Formula, Symmetry, System, Theory, Remark, Result
Rh2Nb, Fd-3m, -, MACE-MPA-0 (machine-learned potential), -, average volume per atom 15.6 Å^3/atom
InTlFr2Cl6, Fm-3m, -, PBEsol+D3(BJ)-ATM+SOC, -, lowest optical phonon frequency at Γ (imaginary shown as negative) -29.23 1/cm
BaPdCuGa, R3m, -3% biaxial strain in the (0001) plane, r2SCAN, doubtful, E_strain 19.93 meV atom⁻¹
Cs2InCl5, I4mm, -, r²SCAN+D4, without LO-TO splitting, highest Γ-point phonon frequency 320 1/cm